DFT results

| formula | space group | method | result |
|---|---|---|---|
| CrTiS<sub>3</sub> | R-3 | r2SCAN | plasma energy 1.28 eV; r.m.s. Fermi speed 2.28 ×10⁵ m/s; λ × ρ<sub>0</sub> 73.4 ×10⁻¹⁶ Ω m²; minimum plasma frequency 1.22 eV; maximum plasma frequency 1.39 eV; figure of merit ρλ along the optimal transport axis 63.4 ×10⁻¹⁶ Ω m² |
| Zn<sub>2</sub>Te<sub>3</sub>O<sub>7</sub>(TeO<sub>3</sub>) | Pnma | r²SCAN shifted to the HSE06 gap | refractive index for 589 nm light polarised parallel to the a-axis 2.19; refractive index along the b axis at 589 nm 2.22; c-axis refractive index at 589 nm 2.08 |